Calculated properties

Calculations on one Rh atom on free-standing monolayer 1H-MoS2 with a 21.8° tilt boundary of pentagons and heptagons, with Mo-Mo bonds (where it lands) with r2SCAN+rVV10 (remark: the spin state depends on the k-mesh) yield a Hirshfeld moment of Rh of 0.60 μB and a net spin moment of 3 μB.

With r2SCAN+rVV10, we obtain for a single Rh adatom on suspended graphene with one C vacancy, biaxially stretched by 4% (at the top of the penetration barrier) (remark: the spin state depends on the k-mesh) a Hirshfeld moment of Rh of 0.04 μB and a net spin moment of 0 μB.

Calculations on single Rh atom on suspended single-layer 1T-HfS₂ with one V_S in the top face (adatom binding site reached from the lower side) with r2SCAN+rVV10 (remark: the spin state depends on the k-mesh) yield a Hirshfeld moment of Rh of 0.00 μB and a net spin moment of 1 μB.